Ga for Si in plane 1 (site 1, with 3 Ge and 1 Si as neighbours) at a contact of amorphous Ti0.50(Si,Ge)0.50 on Si0.5Ge0.5, wide sample 10 by a tunnelling model on r2SCAN (VASP, relaxed) => log10(contact resistivity in ohm-cm²) -9.21
Si-site P at the junction of amorphous Ti0.33(Si,Ge)0.67 with Si0.5Ge0.5 (sample no. 2, layer 5, site no. 1, local environment: 2 Ge, 2 Si) by a tunnelling model on HSE06+SOC => log10(contact resistivity in ohm-cm²) -9.37
a-Ti0.50Si0.50/Si interface model 8 with In_Si in plane 1 (site 1, 4 Si in the first shell) by a tunnelling model on r2SCAN (VASP, relaxed, spin orbit: False) => log10(contact resistivity in ohm-cm²) -8.96